{"compound": "Fm-3m BaF2(111) on I4/mcm KInTe2(100)", "method": "r2SCAN+rVV10", "work of separation [J/m²]": 0.216, "shortest distance across [Å]": 2.75, "interface dipole [eV]": -0.751}
{"compound": "Fm3̄m Cu(100) with an I4/mcm Cr₅B₃(001) overlayer", "method": "r2SCAN+rVV10", "work of separation [J/m²]": 4.07, "shortest distance across [Å]": 1.91, "contact potential [eV]": 0.909}